Computed values

At the r²SCAN+rVV10 level, H2 adsorbed on AlN(0001), with NH2 on three in four of the top Al atoms and NH3 on the rest, carrying the product of Mo(C6H6)2 → Mo(C6H6)* + C6H6 (1.00 nm² cell) (remark: the polar slab has an unscreened field; the precursor's own reaction is doubtful) shows a shortest H–H distance between the molecule and the surface of 2.38 angstrom and a Bader charge of the adsorbate of 0.00 e.
At the r²SCAN+rVV10 level, H2 adsorbed on a full inhibitor layer of pyridine (bound by pyridine → C5H4N* + ½ H2; 5.2 per nm²) on bare TaN(100) (cubic, distorted) (supercell area of 1.54 nm²) (remark: its electronic state is in doubt; the ideal slab's distortion is peculiar to this cell) shows a shortest H–H distance between the molecule and the surface of 2.61 angstrom and a Bader charge of the adsorbate of 0.00 e.